Calculated properties

Formula; Symmetry; Case; Theory; Remark; Result
anatase (O2Ti); -; Al-for-Ti substitution next to a N-for-O substitution, charge +4, C1 symmetry, local vibrational mode: the highest of 4; RPBE at r2SCAN's lattice; "its lab check passed, but had no case like this; the structure may be metastable in r2SCAN"; harmonic vibrational frequency 1283 cm-1
CuAu-I ordered As2GaIn; P-4m2, no. 115; Si-for-In substitution, In and Ga in alternate (001) planes (the real alloy is mostly random), charge +1, D2d symmetry, local vibrational mode: the highest of 2; RPBE at r2SCAN's lattice; -; harmonic vibrational frequency (64-site supercell, single k-point) 366 cm-1
low-cristobalite SiO2(101) (single-silanol coverage: 4.9 nm⁻²); -; "band of the Si-O stretch of OH bonded to Si (mixed with the bend of OH bonded to Si; motion of the slab's own bonds; 9 modes per cell) at the reacting site before the step O-H* + Hf(OMe)4 → O-Hf(OMe)3* + MeOH, computational cell 1.6 nm² in area"; r2SCAN+rVV10; such values missed their lab check in r2SCAN+rVV10; "intensity-weighted mean harmonic frequency 920 cm-1; harmonic vibrational frequency upon H-to-D isotopic substitution 866 cm-1"
a-InGaZnO4 terminated by OH at an areal density of 6.9 nm⁻²; -; band of the O-H stretch of OH bonded to Ga (one mode per cell) at the reacting site before the step O-H* + Si(OEt)4 → O-Si(OEt)3* + EtOH, computational cell 1.2 nm² in area; DFT (PBEsol); "such values missed their lab check in r2SCAN+rVV10; one small patch, and a learned potential made the glass"; harmonic frequency 3717 cm-1
β-Si3N4(0001) with 6.0 NH2/nm² and 6.0 NH/nm²; -; band of the Si-N stretch of NH2 bonded to Hf and Si (one mode per cell) at the reacting site after the step N-H* + Hf(NMe2)4 → N-Hf(NMe2)3* + HNMe2, computational cell 1.5 nm² in area; rev-vdW-DF2; "such values missed their lab check in r2SCAN+rVV10; the product may have lower forms"; harmonic frequency 766 cm-1
Mo(110) (clean); -; "band of the skeletal bend at N bonded to two C and two Mo (mixed with the rock of CH3 bonded to N; symmetric Mo-N stretch of N bonded to two C and two Mo; one mode per cell) at the reacting site before the step NMe2* → MeN=CH2* + H* (earlier: NMe2 is adsorbed alone), computational cell 1.1 nm² in area"; rev-vdW-DF2; such values missed their lab check in r2SCAN+rVV10; harmonic frequency 501 cm-1
Ir(111) (clean); -; band of the C-O stretch of CO bonded to three Ir (one mode per cell) at the reacting site after the step CoCp(CO)2 → Co(C5H5)(CO)* + CO*, computational cell 1.0 nm² in area; rev-vdW-DF2; "such values missed their lab check in r2SCAN+rVV10; the product may have lower forms"; harmonic frequency 1680 cm-1
W(110) (clean); -; "band of the in-plane vibration of H bonded to three W (mixed with the up-and-down vibration of H bonded to three W; the higher in wavenumber of 2 such; one mode per cell) at the reacting site after the step aniline → NHPh* + H* (aniline dissociates at a bond to H), computational cell 1.1 nm² in area"; DFT (PBEsol); "such values missed their lab check in r2SCAN+rVV10; the product may have lower forms"; harmonic frequency 880 cm-1
bare Si(001)-2×1; -; band of the bend of SiH bonded to B, two Si and Sn (2 modes per cell) at the reacting site after the step BH3(g) → BH2* + H* (at the two atoms of one dimer (bare Si and bare Sn)), computational cell 2.4 nm² in area; rev-vdW-DF2; the product may have lower forms; intensity-weighted mean harmonic frequency 591 cm-1
Ru(0001) (clean); -; "band of the Ru-F stretch of F bonded to Ru and W (mixed with the Ru-W stretch of W bonded to four F and three Ru; one mode per cell) at the reacting site before the step WF4* → WF3* + F* (earlier: WF6 dissociates at its bond to F, then the fragment gives F to the face), computational cell 1.0 nm² in area"; r2SCAN+rVV10; such values missed their lab check in r2SCAN+rVV10; harmonic frequency 306 cm-1
GaP; -; Si-for-Ga substitution next to a Si-for-Ga substitution, charge +1, C2v symmetry, local vibrational mode: the 3rd highest of 6, shared by the defect's Si and Si; PBEsol at r2SCAN's lattice; -; harmonic vibrational frequency (64-site supercell, single k-point) 443 cm-1
cubic Y2O3; Ia-3; Si on Y's site next to interstitial H, charge 0, C3 symmetry, local vibrational mode: the highest of 4, mainly a stretch of Si-H; PBEsol at r2SCAN's lattice; the structure may be metastable in r2SCAN; harmonic vibrational frequency 2248 cm-1
GaN; -; B-for-Ga substitution next to a Ca-for-Ga substitution, charge 0, Cs symmetry, local vibrational mode: the highest of 9, mainly a stretch of N-B; RPBE at r2SCAN's lattice; -; harmonic vibrational frequency 1102 cm-1
hydroxylated (0001) surface of α-Al2O3 at a bridging OH coverage of 15.3 nm⁻²; -; "band of the antisymmetric Hf-O stretch of OH bonded to Hf (mixed with the bend of OH bonded to Hf; the higher in wavenumber of 2 such; one mode per cell) at the reacting site before the step O-H* + O-Hf(OH)3* → (O)2Hf(OH)2* + H2O (earlier: HfCl4 binds at O-H and loses Cl as HCl, then H2O replaces the grafted group's Cl with OH, releasing HCl (three times)), computational cell 1.4 nm² in area"; DFT (PBEsol); such values missed their lab check in r2SCAN+rVV10; harmonic frequency 583 cm-1
GaAs(110), with one OH on each top Ga and one H on each top As; -; "band of the Ga-O stretch of O bonded to Ga and Mo (mixed with the skeletal bend at Mo bonded to Cl and three O; one mode per cell) at the reacting site after the step O-H* + MoO2Cl2 → O-MoO2Cl* + HCl, 1.4 nm² cell"; rev-vdW-DF2; the product may have lower forms; harmonic frequency 348 cm-1
4H-CSi; P63mc, no. 186; antisite C on the Si sublattice next to a S-for-C substitution, 4H polytype, charge +1, Cs symmetry, local vibrational mode: the only one, mostly of atoms other than the defect's C, in a phonon gap; PBEsol at r2SCAN's lattice; its lab check passed, but had no case like this; harmonic vibrational frequency 681 cm-1